CoSi (space group P213, no. 198), B20 structure, relaxed shear on (001) along [110]; r2SCAN; distance between the Co-Co neighbours that the load stretches most (at 17.5% shear strain) 3.046 Å; distance between the Co-Co neighbours that the load stretches most (at 21% shear strain) 3.125 Å; distance between the Co-Co neighbours that the load stretches most (at 24.5% shear strain) 3.245 Å